Simulation summary

| formula | space group | method | volume [Å³/atom] |
|---|---|---|---|
| PtPd4RuSi3 | No. 38 | HISS | 13.9 |